Calculated properties

tetragonal ordered PdIn0.5Al0.5 [P4/mmm, tetragonal]
functional: DFT (PBEsol)
volume per atom: 15.6 Å^3/atom

monoclinic Ba2N2F [C2/c, monoclinic]
functional: r2SCAN meta-GGA
shortest N–neighbor distance in the first coordination shell: 1.283 angstrom
longest N–neighbour distance in the first coordination sphere: 1.283 angstrom